amorphous InGaZnO4 (cooled at 3 K/ps), Ga atom (bonded to 4 O; 2.66 Å from the defect) at an O vacancy holding two H (charge 0; as two H on metals; the missing O was bonded to 1 In, 1 Ga and 1 Zn; nearest metals Zn at 2.1 Å, In at 2.1 Å, Zn at 2.7 Å, Ga at 3.0 Å and Ga at 3.1 Å) / HSE06 on r2SCAN geometries (remark: such values missed their lab check; a learned potential made the glass) / ⁷¹Ga NMR quadrupolar coupling parameter C_Q -19.9 MHz